tetragonal ZrNi$_5$Sb (space group P4/mmm); r2SCAN; V$_{zz}$ at the Zr nucleus: 1.37 ×10²¹ V/m²; EFG asymmetry parameter η at the Zr site: 0.00; Zr quadrupolar coupling magnitude: 5.82 MHz; maximum zirconium nuclear quadrupole resonance (NQR) frequency: 1.75 MHz; V$_{zz}$ at the Sb nucleus: 1.07 ×10²¹ V/m²; EFG asymmetry parameter η at the Sb site: 0.00
Ba2ZnBi2 (space group Ibam); r2SCAN+rVV10; first-neighbor distance r(Zn–Bi): 2.85 angstrom; first-neighbor distance r(Ba–Zn): 3.39 angstrom
BiMg30MnO32 (space group P4/mmm); r2SCAN+U; first-neighbor distance r(Mg–O): 1.86 angstrom; first-neighbor distance r(Mn–O): 2.15 angstrom; first-neighbor distance r(Bi–O): 2.30 angstrom
hexagonal La$_3$Mg$_3$IrIn$_2$ (space group P$\bar{6}$2m); r2SCAN; m(La): 0.04 Bohr magnetons